{"compound": "AlPS3Se", "space_group": "P1, no. 1", "method": "LDA", "CBM effective mass [m_0]": 0.81}
{"compound": "PbInScBr6", "space_group": "P312, no. 149", "method": "r2SCAN", "CBM effective mass [m_0]": 3.26}